Computed values

crystal	space group	system	functional	remark	electron effective mass [m0]
MnZnCl₄	C2/m	sheet, 1 layer thick	vdW-DF	doubtful	1.79
In₃P₂As	Cm	-	GGA-PBEsol	doubtful: the gap is so narrow that the bands may be inverted	0.03
InGaBAlP4	Pm	-	r²SCAN	-	0.45
Ge2SiP3	Cm	-	RPBE+D3	-	0.28
Sn₂GeSi	R3m	-	r²SCAN+D3(BJ)	doubtful: the gap is so narrow that the bands may be inverted	0.02
HfTi₂SnO₈	Imm2	-	r²SCAN	-	0.92
BN	P6̄m2	sheet, N = 3 layers	r²SCAN+rVV10	-	0.49
K₂NaNb₃O₉	P3m1	-	GGA-PBE	-	0.86